Computed values

HSE06 on r2SCAN+rVV10 geometries gives 1L TaOFCl (NbOI2 prototype) with alternating Cl and F bridges and Cl-bridged metal dimers (relaxed from a polar start) (remark: not checked against measurements; it has no polar well) a theoretical Eg of 1.8 eV.
HSE06 gives tetragonal P42/nmc Hf0.5Zr0.5O2 with Mg and Ta substituting 3.12% and 6.25% of the cations, respectively (stress-free, one quasi-random Zr15Hf14Ta2MgO64 cell) (remark: not checked against measurements; the tetragonal cell is distorted, and is tetragonal only on average) a theoretical Eg (counting any defect levels) of 5.5 eV.
HSE06 on r2SCAN+rVV10 geometries gives antipolar ZrO2 (orthorhombic, Pbca, No. 61) with site occupancies of 3.12% La (cation) and 1.56% H (anion) (stress-free, one quasi-random Zr31LaO63H cell) (remark: not checked against measurements) a theoretical Eg (counting any defect levels) of 5.3 eV.
rev-vdW-DF2 with spin-orbit coupling predicts that a bilayer of MoSiGeN4 (N-Si-N-Mo-N-Ge-N from the bottom) in AbBcBbA BaAcAaB stacking (sites lettered from the bottom, anions in capitals) (remark: not checked against measurements) has a theoretical Eg of 0.7 eV.
r2SCAN+rVV10 gives beryllium and germanium co-doped zinc blende AlN, 8.33 at.% Be and 8.33 at.% Ge on the cation sublattice (stress-free, one quasi-random Al40Be4Ge4N48 cell) (remark: the same calculation in HSE06 missed its lab check) a theoretical Eg (counting any defect levels) of 3.3 eV.
HSE06 on r2SCAN+rVV10 geometries gives Hf0.5Zr0.5O2:Gd (Pca2₁, 12.5% cation-site substitution, 3.12% of O sites vacant for charge balance) ((111) film at 0% biaxial strain, one quasi-random Hf14Zr14Gd4O62 cell, lowest unconstrained path found for polarization reversal in 32 formula units) (remark: 4f levels left out) a theoretical Eg (at the transition state) of 4.9 eV.
DD-PBE0 on r2SCAN+rVV10 geometries gives perovskite SrHfO3 with 2 Gd for Sr and 1 Sr vacancy in 8 formula units (lowest arrangement found, stress-free, space group Pm) (remark: not checked against measurements; 4f levels left out) a theoretical Eg of 6.5 eV.
HSE06 on r2SCAN+rVV10 geometries predicts that polar o-ZrO2 co-doped on the cation sublattice with Sr (3.12%) and W (3.12%) (stress-free, one quasi-random Zr30SrWO64 cell, uniform polarization reversal with the polar and spacer layers swapping roles) has a theoretical Eg (at the transition state) of 4.2 eV.
HSE06 on r2SCAN+rVV10 geometries predicts that a bilayer of boron phosphide on MoSSe (S-Mo-Se from the bottom) in AbA Cb stacking (sites lettered from the bottom, anions in capitals, strained to a common lattice) (remark: not checked against measurements) has a theoretical Eg of 1.2 eV.
HSE06 on r2SCAN+rVV10 geometries gives monoclinic (P21/c) Hf0.5Zr0.5O2 with Be on 3.12% of the cation sites and compensating vacancies on 1.56% of the O sites (clamped to the polar phase's (111) plane at -2% biaxial strain, in its own lowest orientation, one quasi-random Zr16Hf15BeO63 cell) (remark: not checked against measurements; the monoclinic phase is strongly distorted) a theoretical Eg (counting any defect levels) of 5.7 eV.
HSE06 on r2SCAN+rVV10 geometries gives layered hexagonal phase of AlN with silicon on 6.25% of the cation sites and a compensating cation-vacancy concentration of 2.08% of those sites, constrained to stay flat (clamped to the wurtzite phase's (0001) plane at +2% biaxial strain, one quasi-random Al44Si3N48 cell) (remark: this method missed its lab check) a theoretical Eg (counting any defect levels) of 4.6 eV.
HSE06 on r2SCAN+rVV10 geometries predicts that wurtzite GaN alloyed with Be and Si at 4.17% and 4.17% of the cation sites, respectively (stress-free, one quasi-random Ga44Be2Si2N48 cell) (remark: this method missed its lab check) has a theoretical Eg (counting any defect levels) of 3.4 eV.
HSE06 on r2SCAN+rVV10 geometries gives wurtzite AlN with Ca on 2.08% of the cation sites and O on 2.08% of the anion sites (stress-free, one quasi-random Al47CaN47O cell, uniform polarization reversal through the layered hexagonal structure) a theoretical Eg (at the transition state) of 4.5 eV.
HSE06 on r2SCAN+rVV10 geometries gives a 5-layer stack of MoSe2 in AbA BcB CaC AbA CaC stacking (sites lettered from the bottom, anions in capitals) (remark: not checked against measurements) a theoretical Eg of 1.5 eV.
r2SCAN+rVV10 gives Sr:Hf0.5Zr0.5O2 in the antipolar Pbca phase, 3.12 cation% Sr, with compensating V_O on 1.56% of O sites (clamped to the polar phase's (001) plane at -1% biaxial strain, in its own lowest orientation, one quasi-random Zr16Hf15SrO63 cell) (remark: not checked against measurements) a theoretical Eg (counting any defect levels) of 4.5 eV.
HSE06 on r2SCAN+rVV10 geometries gives cation-substituted wurtzite AlN with 25 Mg and 25 Hf atoms per 100 cation sites and all dopants in every other cation layer perpendicular to the c axis (stress-free, Al24Mg12Hf12N48 cell, uniform polarization reversal through the layered hexagonal structure) a theoretical Eg (at the transition state) of 3.0 eV.
HSE06 on r2SCAN+rVV10 geometries predicts that wurtzite GaN alloyed with Sr and Ge at 4.17% and 4.17% of the cation sites, respectively (stress-free, one quasi-random Ga44Sr2Ge2N48 cell, uniform polarization reversal through the layered hexagonal structure) has a theoretical Eg (at the transition state) of 2.5 eV.
HSE06 on r2SCAN+rVV10 geometries gives polar orthorhombic (Pca21) Hf0.5Zr0.5O2 with Sn on 6.25% of the cation sites ((001) film at -2% biaxial strain, one quasi-random Hf15Zr15Sn2O64 cell, uniform polarization reversal with oxygen crossing the cation planes, through Pbcm) a theoretical Eg (at the transition state) of 5.5 eV.
HSE06 on r2SCAN+rVV10 geometries gives wurtzite ZnO in which Na replaces 8.33% of the cations and 4.17% of the O sites are left vacant for charge compensation (stress-free, one quasi-random Zn44Na4O46 cell, lowest unconstrained path found for polarization reversal in 48 formula units) a theoretical Eg (at the transition state) of 2.3 eV.
HSE06 on r2SCAN+rVV10 geometries gives tetragonal (P42/nmc) HfO2 with Cr on 12.5% of the cation sites and compensating vacancies on 3.12% of the O sites (stress-free, one quasi-random Hf28Cr4O62 cell) (remark: not checked against measurements; the tetragonal cell is distorted, and is tetragonal only on average) a theoretical Eg (counting any defect levels) of 3.2 eV.
HSE06 on r2SCAN+rVV10 geometries predicts that perovskite BaTiO3 with 4 K for Ba and 4 Nb for Ti in 8 formula units (one quasi-random cell, stress-free, space group Cc) (remark: not checked against measurements) has a theoretical Eg of 3.1 eV.
LDA gives ZrO2:Sr (Pca2₁, 6.25% cation-site substitution, 3.12% of O sites vacant for charge balance) (clamped to the polar phase's (111) plane at 0% biaxial strain, in its own lowest orientation, one quasi-random Zr30Sr2O62 cell) (remark: not checked against measurements) a theoretical Eg (counting any defect levels) of 3.5 eV.
HSE06 on r2SCAN+rVV10 geometries predicts that layered hexagonal ZnO alloyed with Ca (8.33% of the cation sublattice), flat layers imposed (clamped to the wurtzite phase's (0001) plane at +2% biaxial strain, one quasi-random Zn44Ca4O48 cell) (remark: this method missed its lab check) has a theoretical Eg (counting any defect levels) of 3.1 eV.
HSE06 on r2SCAN+rVV10 geometries predicts that layered hexagonal (held flat) Al0.75Sc0.25N with Hf on 6.25% of the cation sites and compensating vacancies on 2.08% of the cation sites (clamped to the wurtzite phase's (0001) plane at 0% biaxial strain, one quasi-random Al32Sc12Hf3N48 cell) (remark: this method missed its lab check) has a theoretical Eg (counting any defect levels) of 2.7 eV.